Simulation summary

With rev-vdW-DF2, we obtain for atomic H adsorbed on Ir(111) precovered with 9.7 O per nm² (1.03 nm² cell) (remark: the layer rearranges into a higher form than its reference, and a lower one may exist; the search may have missed a lower arrangement of the layer) a q_Bader(ads) of -0.04 e, a change in work function due to adsorption of 0.01 eV and an ω_max of the adsorbate (harmonic) of 2121 cm-1.
With r2SCAN+rVV10, we obtain for H2O2 on O-capped TiN(111), one full O layer on the next layer's N sites (adsorbed without dissociation, 1.08/nm²) (remark: an idealized termination; at best metastable, as a reacted form is lower in r2SCAN+rVV10) a total Bader charge summed over the adsorbate atoms, net of nuclear charge of 0.06 e and an adsorbate-induced work function change of -0.31 eV.
Calculations on adsorbed WOCl4 on clean anatase-TiO2(101) (adsorbed without dissociation, 0.86/nm²) with r2SCAN+rVV10 (remark: partly dissociated, with a bond stretched by over 18%; at best metastable, as a reacted form is lower in r2SCAN+rVV10) yield a total Bader charge summed over the adsorbate atoms, net of nuclear charge of -0.15 e and a shift in the local vacuum level above the surface upon adsorption of 0.60 eV.
Calculations on NH3 on Mo(110) at an initial Cp coverage of 2.3 nm⁻² (slab cell with a surface area of 1.75 nm²) with rev-vdW-DF2 yield a q_Bader(ads) of 0.03 e, a change in work function due to adsorption of -0.10 eV and an ω_max of the adsorbate (harmonic) of 3426 cm-1.
Calculations on HCl adsorbed on fluorinated α-Al2O3(1-102) with 8.2 terminal F and 8.2 bridging F per nm² (adsorbed without dissociation, 0.82/nm²) with r2SCAN+rVV10 (remark: the surface is metastable, as it has a lower form) yield a total Bader charge summed over the adsorbate atoms, net of nuclear charge of 0.02 e and a shift in the local vacuum level above the surface upon adsorption of -0.07 eV.
With r2SCAN+rVV10, we obtain for NEt3 adsorbed on amorphous SiO2 with 4.1 F per nm² (adsorbed without dissociation, 0.69/nm²) (remark: one small patch, and a learned potential made the glass; the surface is metastable, as it has a lower form) a total Bader charge summed over the adsorbate atoms, net of nuclear charge of 0.04 e and a shift in the local vacuum level above the surface upon adsorption of -0.16 eV.
With rev-vdW-DF2, we obtain for Rh(cyclo[C(CHCH3)CHCHCHCH]) adsorbed on Rh(111) precovered with 4.0 N per nm² (slab cell with a surface area of 1.01 nm²) a q_Bader(ads) of 0.44 e, a change in work function due to adsorption of -1.43 eV and an ω_max of the adsorbate (harmonic) of 3154 cm-1.
Calculations on Ru(CH2CHCHCH2)(PhEt) adsorbed on Ru(0001) precovered with 1.3 PhEt per nm² (1.59 nm² cell, PhEt: ethylbenzene) with rev-vdW-DF2 yield a q_Bader(ads) of -0.61 e, a change in work function due to adsorption of -0.35 eV and an ω_max of the adsorbate (harmonic) of 3096 cm-1.
With r2SCAN+rVV10, we obtain for Zr(NEtMe)4 adsorbed on amorphous Si3N4 with 4.3 NH2 and 4.3 NH per nm² (adsorbed without dissociation, 0.43/nm²) (remark: one small patch, and a learned potential made the glass; the surface is metastable, as it has a lower form; a bond of the surface opens) a total Bader charge summed over the adsorbate atoms, net of nuclear charge of -0.04 e and a shift in the local vacuum level above the surface upon adsorption of -0.09 eV.
Calculations on hexafluorobutadiene adsorbed on bare monoclinic HfO2(-111) (adsorbed without dissociation, 0.76/nm²) with r2SCAN+rVV10 (remark: at best metastable, as a reacted form is lower in r2SCAN+rVV10) yield a total Bader charge summed over the adsorbate atoms, net of nuclear charge of -0.20 e and a shift in the local vacuum level above the surface upon adsorption of 0.52 eV.
With rev-vdW-DF2, we obtain for CH3CH(CH3)N adsorbed on the Cu(111) surface a q_Bader(ads) of -0.66 e, a work function shift on adsorption at 1 adsorbate per 0.9 nm² of -0.48 eV and an ω_max of the adsorbate (harmonic) of 3009 cm-1.
Calculations on Hf(MeCp)2Me(OMe) adsorbed on Si(100)-(2×1), with one OH and one H on each dimer, and every OH on the same side of the row (adsorbed without dissociation, 0.42/nm²) with r2SCAN+rVV10 yield a total Bader charge summed over the adsorbate atoms, net of nuclear charge of 0.04 e and a shift in the local vacuum level above the surface upon adsorption of -0.36 eV.